Computed values

formula & system & functional & remark & result \\
\hline
sulfur segregated at the Cu(111)∥C-terminated 3C-SiC(-1-1-1) coincidence interface & Γ = 1/0.72 atoms/nm², 13:9 interface supercell, twisted by 13.9°, SiC lattice strained -1.4% and -1.4% & DFT-r2SCAN & this method missed its lab check; an idealized interface, with no sites tried inside the SiC; includes a transfer of charge that parted faces wouldn't have & Rice-Wang change in the work of separation per solute atom (negative if embrittling) (solute on the SiC fracture surface) -0.51 eV; change in the work of separation per area (solute on the SiC fracture surface) -0.11 J/m² \\
C11b WSi$_{2}$ (112)[1-10] symmetric tilt grain boundary containing interstitial F & A = 0.82 nm² per solute & RPBE & not checked against measurements & Rice-Wang change in the work of separation per solute atom (negative if embrittling) (solute at its most stable site on either fracture surface) -3.34 eV \\
interstitial O at the coincidence interface of Pnma NiSi(010) with two sheets of graphene & one solute atom per 1.13 nm², matched at 4:21 surface cells, rotated by 12.6°, graphene strained by 2.4% and 1% & rev-vdW-DF2 & the same calculation in r2SCAN missed its lab check; an idealized interface, with no sites tried inside the graphene & Rice-Wang change in the work of separation per solute atom (negative if embrittling) (solute on the graphene fracture surface) 4.26 eV \\
interstitial H at the Σ7 (321)[-111] symmetric tilt grain boundary in CsCl-type RuAl & A = 1.00 nm² per solute & DFT-r2SCAN & not checked against measurements; the host has moments that may be an artifact & Rice-Wang change in the work of separation per solute atom (negative if embrittling) (solute left where the cleavage finds it) -0.61 eV; change in the work of separation per area (solute left where the cleavage finds it) -0.10 J/m²; free-surface segregation energy from an interstitial site in bulk RuAl (negative if bound) (solute left where the cleavage finds it) -1.05 eV \\